## CsRbPdCuCl6 (I-4m2)
SevenNet-l3i5 (machine-learned potential) results
remark: doubtful: the cell and its end members may not have kept one structure
energy of mixing ΔE_mix (reference states: Cs₂PdCuCl₆ and Rb₂PdCuCl₆, both in space group I4/mmm): -5.668 meV/atom